Computed values

r2SCAN on r2SCAN+rVV10 geometries run on bare Si(100) p(2×2) surface with tilted dimers, surface Si atom (bonded to 3 Si, and to Si of the adsorbate; 0.2 Å below the adsorbate-free surface's top heavy atom) beside reacted SiMe3F (split into C3H9Si (on Si) and F (on Si)), 0.85 nm⁻² coverage (remark: other products may be lower) finished: net Bader charge of the silicon atom in the ground state = -0.13 e, q_Bader(Si) with the core hole (hole charge included) = -1.47 e
r2SCAN on r2SCAN+rVV10 geometries run on low-cristobalite SiO₂ (101) facet carrying trimethylsilyloxy groups at 2.4/nm² and OH at 2.4/nm², surface Si atom (bonded to O and 2 C, and to O of the adsorbate; 1.2 Å below the adsorbate-free surface's top heavy atom) beside reacted tBuCOOH (turned into C6H13O2 (with CH3 from the slab, on Si)), 0.61 nm⁻² coverage (remark: one of several forms of this termination; other products may be lower) finished: net Bader charge of the silicon atom in the ground state = 3.02 e, q_Bader(Si) with the core hole (hole charge included) = 2.60 e